Calculated properties

[LAK on r²SCAN geometries] underdense amorphous InGaZnO4 of density 5.24 g/cm³, O atom (bonded to 1 Ga and 2 Zn; 3.05 Å from the defect) at interstitial H (charge -1; as a hydroxyl; nearest metals Zn at 2.5 Å, In at 2.7 Å, Zn at 2.7 Å, Ga at 3.0 Å and Zn at 3.2 Å) (remark: such values missed their lab check; a learned potential made the glass; metals trap two of the electrons, and in HSE06 such forms are almost never as stable as charge +1; includes a lasting rearrangement of the glass; the sign means little, as η is near 1): C_Q(¹⁷O) = 4.48 MHz